When the reaction O-H* + SiMe3Cl + MeNH2 → O-SiMe3* + MeNH2·HCl (first ligand exchange) on SiO2(101) surface (α-cristobalite) bearing 4.9 OH/nm² as single silanols (1.63 nm² supercell) is calculated with rev-vdW-DF2//r2SCAN+rVV10 (remark: not checked against measurements), the energy of co-adsorbing both molecules ahead of reaction (negative when bound) is -1.35 eV, the reaction energy from separated reactants to separated products is -0.78 eV, the E(separated products, best site found) − E(separated reactants) is -0.85 eV, the reaction energy from separated reactants to adsorbed products, before desorption is -2.13 eV and the desorption energy of the gas-phase product is 1.34 eV.